- TiVZn₂ in P4/mmm: DFT-r2SCAN average Bader volume of Ti 11.3 Å3, average Bader volume of V 13.3 Å3, average Bader volume of Zn 16.8 Å3